Rb4BeAs2 (space group #166) | DFT-PBEsol | formation energy -0.37 eV/atom
SrAlGaGe2 (space group I-4m2) | PET-MAD-S 1.6 (machine-learned potential) (remark: doubtful: it relaxed to a cell whose proportions differ from the given one's by over 8%) | formation energy -0.38 eV/atom
chalcopyrite MgSiP2 | vdW-DF-cx | formation energy -0.41 eV/atom
Cs2LiGaCl6 (space group P-3m1) | r2SCAN-L | formation energy -1.86 eV/atom
β-Pt2Si | SG4 | formation energy -0.70 eV/atom; vs observed: Pt2Si (I4/mmm): formation enthalpy = -213.4 kJ/mol
InGa4P5 (space group #160) | DFT-PBEsol | formation energy -0.35 eV/atom
Ag3NiCu2Sn2 (space group #38) | SevenNet-0 (machine-learned potential) | formation energy 0.05 eV/atom
TiCu2Ge (space group #123) | SevenNet-l3i5 (machine-learned potential) | formation energy -0.19 eV/atom
NaPS2 (space group #9) | DFT-PBEsol | formation energy -0.62 eV/atom
TaVMoP3 (space group #8) | SCAN (remark: doubtful: it includes the strain energy of another functional's geometry) | formation energy -0.80 eV/atom
Cs4H4S2TeSe (space group #8) | r2SCAN+D3(BJ) (remark: doubtful: it includes the strain energy of another functional's geometry) | formation energy -0.86 eV/atom
TlGe2Sb (space group #122) | SCAN+rVV10 (remark: doubtful: it includes the strain energy of another functional's geometry) | formation energy 0.21 eV/atom